Computed values

Calculations on a defect pair of an O-for-C substitution and the Si vacancy (O_{C}–V_{Si}) in 4H-SiC (space group P6₃mc, No. 186) (4H polytype, charge +1, spin 3/2, on the hexagonal site of C and the quasi-cubic site of Si, about Cs symmetry, nucleus: C with 4 Si at 1.86 to 1.95 Å, 3.12 Å from the atom with the most spin) with DD-PBE0 on HSE06 geometries (remark: a state with opposed spins is lower; not HSE06's ground state) yield an isotropic ¹³C hyperfine coupling a of 11.2 MHz, an axial ¹³C hyperfine coupling b (A∥ = a + 2b) of -0.92 MHz and a net spin on the atom (in its Voronoi cell) of 0.049 electrons.
With DD-PBE0 on HSE06 geometries, we obtain for N on C's site next to a vacancy of C in C (space group Fd-3m) (charge -1, spin 1, about C3v symmetry, nucleus: C with 4 C at 1.49 to 1.55 Å, 1.49 Å from the atom with the most spin, mean of 3 alike) an isotropic ¹³C hyperfine coupling a of -9.35 MHz, an axial ¹³C hyperfine coupling b (A∥ = a + 2b) of 0.66 MHz and a net spin on the atom (in its Voronoi cell) of -0.006 electrons.